DFT results

We ran DFT-HSE06 on the (001) monoclinic Ir-In compound Ir2In5 surface (space group #15) (3.8 Å thick film) and found that its DOS within ~0.2 eV of EF is 0.486 states/eV per atom.

When Sb substituting for Fe (next to 8 Fe) in Fe3Ge (space group Fm-3m) (1 in 24) is calculated with DFT-r2SCAN, the DOS within ~0.4 eV of EF is 0.776 states/eV per atom, the spin polarization around the Fermi energy is -50.12 %, the net spin magnetization integrated over the cell is 55.59 μB and the largest on-site spin moment is 2.808 μB.

When a neutral O interstitial in Ag2GaAl6 (space group C2/m) (27-atom cell) is calculated with DFT-PBEsol (remark: doubtful), the DOS within ~0.4 eV of EF is 0.376 states/eV per atom.

We ran DFT-PBEsol on tetragonal Pb8Te (lead telluride) (space group #139) and found that its volume is 30.0 Å³/atom.

We ran LAK on the (10-10) surface of trigonal ScAgSe2 (scandium silver selenide) (space group #164) (13.4 Å thick film) and found that its CBM depth below vacuum is 4.36 eV.

When Sn replacing Nb (Sn_Nb) (6-fold site) in orthorhombic Ba2Nb2O7 (barium niobium oxide) (space group #36) (substituted fraction x = 1/8) is calculated with TASK, the net spin magnetization integrated over the cell is 1.024 μB and the largest on-site spin moment is 0.494 μB.

When the (100) tetragonal Co-Pt-Ni compound CoPtNi2 surface (space group #119) (9.0 Å thick film) is calculated with DFT-HSE06 (remark: doubtful: the run may have ended in a false, metastable or unconverged electronic or spin state), the DOS within ~0.2 eV of EF is 0.224 states/eV per atom, the spin polarization around the Fermi energy is -9.44 % and the largest on-site spin moment is 2.403 μB.

When Zn3CdSe4 (space group Amm2) is calculated with DFT-HSE06, the mean nearest-neighbour (NN) distance of cadmium for a coordination number of 4 is 2.627 Å.